Simulation summary

r2SCAN meta-GGA gives B_N at the perfect screw dislocation in boron nitride (space group #216) (1/2⟨110⟩ Burgers vector, ⟨110⟩ line direction, most stable core configuration found, defect spacing 10.2 Å along the line) (remark: this method missed its lab check in Si) a binding energy to the dislocation (positive if they attract, Fermi level 1.66 eV above the valence band) of 3.28 eV and a binding energy to the dislocation (positive if they attract, Fermi level 3.68 eV above the valence band) of 1.81 eV. r2SCAN+rVV10//rev-vdW-DF2 predicts that the reaction CH3* → CH2* + H* on Si-terminated TaSi2(10-12) precovered with 7.9 CH3 per nm² (supercell area of 1.53 nm²) (remark: the same calculation in rev-vdW-DF2 missed its lab check on clean surfaces' barriers; the layer has a lower arrangement that the search missed; the surface itself rearranges; the layer rearranges into a higher form than its reference, and a lower one may exist) has an energy of the transition state less that on the clean surface, both relative to the gas of 0.78 eV. optB88-vdW//rev-vdW-DF2 gives BH2 on F/Ir(211) at an F precoverage of 14.6 atoms/nm² (supercell area of 1.09 nm²) (remark: the same calculation in rev-vdW-DF2 missed its lab check on clean surfaces; the layer rearranges into a higher form than its reference, and a lower one may exist; an adsorbed state may be short-lived; the layer has a lower arrangement that the search missed) a change in adsorption energy from the clean surface (positive if weaker) of 0.62 eV. PBEsol on HSE06 geometries gives a Hg_Ge center in rutile germanium dioxide (space group #136) (charge 0, spin 1, about D2h symmetry, nucleus: Ge with 6 O at 1.84 to 1.91 Å, 3.49 Å from the atom with the most spin, mean of 4 alike) (remark: the isotropic part lacks core polarization) an isotropic ⁷³Ge hyperfine coupling a of -0.88 MHz and an axial ⁷³Ge hyperfine coupling b (A∥ = a + 2b) of -0.19 MHz. r2SCAN on HSE06 geometries gives Fe on Ga's site next to N on O's site in beta-Ga2O3 (space group C2/m) (charge +1, spin 5/2, on the Ga site with 6 O at a mean 2.00 Å and the O site with 3 Ga at a mean 1.87 Å, about Cs symmetry, nucleus: O with 3 Ga at 1.82 to 2.06 Å and 1 Fe at 2.13 Å, 2.13 Å from the atom with the most spin, mean of 2 alike) (remark: in a test radical the isotropic part was over 25% off the all-electron value) an isotropic ¹⁷O hyperfine coupling a of -10.8 MHz and an axial ¹⁷O hyperfine coupling b (A∥ = a + 2b) of -2.80 MHz. r2SCAN meta-GGA predicts that a free-standing (10-11) slab, 1.78 nm thick, of titanium (space group #194) (slab of 16 atomic layers cleaved to leave Ti 0.37 Å above the underlying plane on each face) (remark: magnetic here, unlike the bulk, perhaps spuriously; functionals differ widely on its moments) has a largest atomic magnetic moment of 1.12 μB, a lowest atomic magnetic moment (negative if opposed to the largest) of -0.14 μB and a net sum of the atomic magnetic moments (per 16-atom cell) of 3.06 μB. HSE06 hybrid DFT predicts that a vacancy of Ge next to interstitial F in diamond-cubic Ge (space group Fd-3m) (net spin 2 μB at charge -1 and 1 μB at charge -2) (remark: the spin is unsure; a lower electronic state was found; such energies were too low in their lab check) has a vertical photoionization energy (electron release from charge -2) of 0.39 eV and a vertical emission energy if radiative (hole capture at charge -2) of 0.40 eV. transition-state theory on r2SCAN+rVV10 predicts that the reaction Sn-O + NH3 → Sn-NH2 + H-O of one molecule with one Sn-O bond in amorphous ZnSnO3 (at one 2.03 Å bond picked as typical, with the attacked Sn bonded to 6 O, and the leaving O to 1 Zn and 2 Sn at angles of 106° and 128° to the bond) (remark: not checked against measurements; a learned potential made the glass; other bonds change too; the search is unsure in glasses with a metal; includes the molecule's move from another atom, where it may react more easily; rough, as the saddle's unstable mode wasn't resolved; a higher saddle may lie on the way; no tunnelling or back reaction) has a log10 of the rate constant in s⁻¹ (once the molecule is beside the bond, 400 °C) of 4.1 and a log10 of the rate constant in s⁻¹ (once the molecule is beside the bond, 900 °C) of 8.0. CCSD(T)//ωB97X-D3(BJ) predicts that the gas-phase dissociative ionization e⁻ + PtMe3(NH2) → PtMe3 + NH2⁺ + 2 e⁻ (remark: not checked against measurements) has a thermochemical threshold energy at 0 K of 13.79 eV. r2SCAN meta-GGA predicts that an O atom (bonded to 2 Ga and 1 Zn; 2.80 Å from the defect) at interstitial H (charge -1; as H on metal; nearest metals Ga at 1.6 Å, Zn at 2.9 Å, Zn at 3.1 Å, Ga at 3.2 Å and Zn at 3.4 Å) in amorphous Ga-Zn oxide (Ga:Zn = 1:2) (remark: such values missed their lab check; a learned potential made the glass; usually not the lowest form at this charge) has a quadrupole coupling C_Q of ¹⁷O of 4.77 MHz and a field-gradient asymmetry η of 0.20. DFT (PBEsol) predicts that a 2-atom Fe cluster on bare wurtzite ZnO(10-10) (lowest form found, unreacted with the surface) (remark: the same calculation in r2SCAN+rVV10 missed its lab check; rests on an intact structure that is metastable against reacting with the surface) has a binding energy per atom against isolated adatoms (positive if bound) of 0.70 eV, an energy to detach one atom as an isolated adatom of 1.40 eV, an energy per atom relative to the bulk metal of 2.40 eV and a binding energy per atom against free atoms (positive if bound) of 3.26 eV. ωB97M-V/C-PCM//B3LYP-D4 gives the aqueous cleavage of the Si-N bond of Si(NH2)2(OH)-NHSiH3 (a cluster model of silicon nitride) by H3PO4 (2 further explicit waters, etchant at 1 mol/L, a second alternative to the lowest path found, associative path) (remark: this method missed its lab check; rough, as a constrained structure stands in for a saddle; ωB97M-V's Si-N barriers are far below those from measured etch rates) a Gibbs energy barrier at 25 °C (largest rise from the reactants or any minimum reached first) of 54.7 kJ/mol. rev-vdW-DF2 gives an ordered monolayer of the amine C10H6F17N (R-NH2 → RNH2*, R = 1H,1H,2H,2H-perfluorodecyl) on bare CoSi2(111), ending in a Si-Co-Si trilayer (grafting density 2.34 molecules/nm², 2 per simulation cell) (remark: this kind of calculation missed its lab check; such changes were mostly too negative) a change in work function on coating of -1.49 eV. optB88-vdW//rev-vdW-DF2 predicts that the reaction Ru(Me-amd)2(CO)2* → Ru(CH3NC(CH3)NCH2)(Me-amd)(CO)2* + H* on Ru(0001) precovered with 23.9 B per nm² (1.59 nm² cell, Me-amd: N,N'-dimethylacetamidinate) (remark: the same calculation in rev-vdW-DF2 missed its lab check on clean surfaces' barriers; the saddle has no imaginary mode on a rigid slab; the surface itself rearranges; the search may have missed a lower arrangement of the layer; the clean surface was searched harder than the layer; it binds differently on the clean surface) has an energy of the transition state less that on the clean surface, both relative to the gas of 2.09 eV. r2SCAN meta-GGA predicts that a Ga atom (bonded to 4 O; 3.57 Å from the defect) at an O vacancy holding one H (charge -1; as H on metal; the missing O was bonded to 2 Ga and 1 Zn; nearest metals Ga at 1.4 Å, Ga at 1.6 Å, Zn at 1.7 Å, Zn at 3.2 Å and Zn at 3.3 Å) in a-GaZnO (Ga:Zn = 1:5) (remark: such values missed their lab check; a learned potential made the glass; it may ionize in a larger cell; metals trap two of the electrons, and in HSE06 such forms are almost never as stable as charge +1) has a quadrupole coupling C_Q of ⁷¹Ga of 26.9 MHz and a field-gradient asymmetry η of 0.54. transition-state theory with Eckart tunneling on PW6B95-D3(BJ)//ωB97X-D3(BJ) gives the gas-phase oxidative addition IrCp + H2O → IrHCp(OH) (remark: the same calculation in ωB97M-V missed its lab check on rates; needs a change of spin, so may be far slower; another path, which needs no crossing of spins, may set the rate; overstated, as the saddle lies below the reactants; may be far slower at low pressure; strong spin-orbit coupling is left out) a log10 of the rate constant in cm³ molecule⁻¹ s⁻¹ (100 °C, singlet path, high-pressure limit) of -9.3, a log10 of the rate constant in cm³ molecule⁻¹ s⁻¹ (200 °C, singlet path, high-pressure limit) of -9.3, a log10 of the rate constant in cm³ molecule⁻¹ s⁻¹ (300 °C, singlet path, high-pressure limit) of -9.5 and a log10 of the rate constant in cm³ molecule⁻¹ s⁻¹ (400 °C, singlet path, high-pressure limit) of -10.0.